Calculated properties

- one N atom replacing one O atom in a-InGaZnO4 cooled at a rate of 3 K ps⁻¹, at an O position whose bonds measured 1.84 and 1.86 Å to Ga and 2.20 Å to In before the defect was introduced: HISS (remark: a learned potential made the glass; not checked against measurements, and a related check on crystals missed; a single hole may be bound too weakly; one site in one model) transition level below conduction band (0/-1) 1.43 eV, transition level above valence band (0/-1) 2.23 eV